First-principles data

According to r2SCAN on r2SCAN+rVV10 geometries, a Cl atom (in Cl3W; bonded to W) of reacted WCl5 (split into Cl3W (on Ru) and 2 × Cl (on Ru)) on clean Ru(0001) surface (at a coverage of 0.99/nm²) (remark: other products may be lower) has a Bader charge of Cl (ground state) of -0.53 e, a Bader charge of Cl (with the core hole, counting its charge) of 0.02 e and an adsorbate's gain of Bader electrons with the core hole (which overstates the charge transfer) of 0.89.